Task: estimate the DFT-PBEsol result for a sheet of HfSe2 (+1% biaxial strain in its plane).
Answer: EA 4.99 eV

Task: estimate the DFT-PBEsol result for an atomically thin sheet of GeBi2Te4 (remark: doubtful).
Answer: EA 4.82 eV

Q: What does DFT-r2SCAN give for an atomically thin sheet of ordered SnGePI0.5Br0.5 (+1.5% biaxial strain in its plane) (remark: doubtful)?
A: The EA is 4.30 eV.

Task: estimate the DFT-PBEsol result for an atomically thin sheet of HfNI (-2% biaxial strain in its plane).
Answer: EA 3.91 eV

Task: estimate the DFT-r2SCAN result for an atomically thin sheet of MoSeTe (+3.6% biaxial strain in its plane).
Answer: EA 4.43 eV

Q: What does SCAN give for an atomically thin sheet of Sb2S3 (+1.6% uniaxial strain along a shortest lattice vector)?
A: The EA is 5.31 eV.

Task: estimate the DFT-PBEsol result for a sheet of WMoS4 (on the lattice of WMoSe4).
Answer: EA 4.66 eV

Task: estimate the optB86b-vdW result for an atomically thin sheet of TiSnF8.
Answer: EA 6.92 eV

Task: estimate the DFT (LDA) result for a sheet of Sb2Se2Te (+1.5% biaxial strain in its plane) (remark: doubtful).
Answer: EA 5.08 eV

Q: What does DFT-PBEsol give for a sheet of CrPSe4 (+3% biaxial strain in its plane)?
A: The EA is 5.22 eV.

Q: What does HSE03 give for an atomically thin sheet of NiClI (+0.5% biaxial strain in its plane) (remark: doubtful)?
A: The EA is 4.65 eV.

Task: estimate the HSE06@PBE result for a sheet of In4Te2SeS (+1.5% uniaxial strain along a shortest lattice vector) (remark: doubtful).
Answer: EA 4.15 eV

Task: estimate the HSE06@PBE result for an atomically thin sheet of ZrSe2 (+3% uniaxial strain in its plane, at right angles to a shortest lattice vector).
Answer: EA 4.69 eV

Task: estimate the DFT (LDA) result for a sheet of W2Se3Te (+3.2% biaxial strain in its plane) (remark: doubtful).
Answer: EA 3.89 eV

Q: What does HSE06@PBE give for an atomically thin sheet of AgP2BiSe6 (remark: doubtful)?
A: The EA is 3.99 eV.

Q: What does HSE06@PBE give for a sheet of Ga2SeS (+1.5% biaxial strain in its plane) (remark: doubtful)?
A: The EA is 3.51 eV.

Q: What does DFT-r2SCAN give for an atomically thin sheet of W2MoS6?
A: The EA is 3.95 eV.

Task: estimate the DFT-PBE result for an atomically thin sheet of GeSb2SeTe3 (-1% uniaxial strain along a shortest lattice vector) (remark: doubtful).
Answer: EA 4.62 eV

Task: estimate the DFT-HSE06 result for an atomically thin sheet of AlOCl (on the lattice of VOCl).
Answer: EA 2.25 eV

Task: estimate the DFT-PBE result for a sheet of In2Ga4Se3S3 (+6% uniaxial strain along a shortest lattice vector) (remark: doubtful).
Answer: EA 4.37 eV

Q: What does DFT-r2SCAN give for an atomically thin sheet of Hf2TiSe6 (+2% uniaxial strain along a shortest lattice vector, other dimensions held)?
A: The EA is 5.34 eV.

Q: What does DFT (LDA) give for a sheet of ScTeCl?
A: The EA is 5.09 eV.

Task: estimate the PBEsol+SOC result for a sheet of GeSb2Te4 (+1% uniaxial strain along a shortest lattice vector).
Answer: EA 4.52 eV

Q: What does HSEsol give for a sheet of SnCdSSe (remark: doubtful)?
A: The EA is 3.51 eV.